At the HSE06 level, Cu2O [Pn-3m] (+2.25% shear strain between [110] and [001]) shows a mean distance to the closest neighbouring atom of 1.853 Å, a shortest O–neighbor distance in the first coordination shell of 1.852 Å and a longest O–X distance (X = first-shell neighbor) of 1.856 Å.
At the r2SCAN+D3(BJ) level, C18H4F4N4S4 [P-1, #2] (at 2 GPa) shows a hole effective mass m_h* harmonically averaged over directions of 1.382 m_0.
At the SCAN level, Hf3TiC2S2 [P-6m2, #187] (remark: doubtful: it includes the strain energy of another functional's geometry) shows a heat of formation of -1.48 eV/atom.
At the LDA level, CoPd5 [P-6m2, #187] (+1.6% biaxial strain in the (0001) plane) shows a net spin moment of 0.56 μB/atom.
According to SevenNet-l3i5 (machine-learned potential), Zr4N3O [Cmmm] has a bulk elastic modulus of 232 GPa.
At the LDA level, AgSn [P6/mmm, #191] (remark: doubtful) shows a N(E) within ~0.2 eV of E_F of 0.406 states/eV per atom.
At the LDA level, Cs2SeO3 [P321] shows a calculated energy gap of 4.07 eV.
According to AM05, LiCoO2 [P63/mmc] has a calculated energy gap of 0.70 eV.
At the PBEsol+D3(BJ) level, Cs2La2TeSe3 [P3m1] shows an atomic volume of 34.9 Å³ per atom.
At the HSE06+D3 level, AlSe2 [P-1, #2] (on the lattice of AlS2) shows a calculated E_g (direct) of 2.075 eV, a Voigt–Reuss–Hill shear modulus of 12.24 GPa, a VRH-averaged elastic modulus E of 32.65 GPa and a Poisson's ratio from the Hill-averaged bulk and shear moduli of 0.333.
At the HSE06 level, Ga5NPAs3 [Cm, #8] shows a calculated E_g (direct) of 0.698 eV.
According to r2SCAN+D4, C5H5FBrN [P2_1/m, #11] (at 3 GPa) has an atomic volume of 10.2 Å³ per atom.